crystal, space group, system, method, remark, result
TiVCrMn, F-43m, "(110) surface, 8.2 Å film", r²SCAN+rVV10, doubtful: it includes the strain energy of another functional's geometry, surface energy per unit area 3.14 J m-2
In5PtY3 (10-10) surface, No. 189, 19.2 Å slab, r2SCAN meta-GGA, -, surface energy per unit area 1.04 J m-2
manganese aluminum boride MAB phase, No. 65, "Pd_Al, substitution level 1/5", HSEsol, -, electronic DOS in a window of about ±0.4 eV centered on the Fermi energy 0.194 states/eV per atom; electron spin polarization in an energy window around EF -26.75 %; total spin moment ms of the cell 30.28 Bohr magnetons; maximum local spin moment 3.217 Bohr magnetons
CoFeLaB2, No. 119, -, HISS, "doubtful: the average over energy may be far from the value at the Fermi level itself, and can even change the other way", electronic DOS in a window of about ±0.4 eV centered on the Fermi energy 0.232 states/eV per atom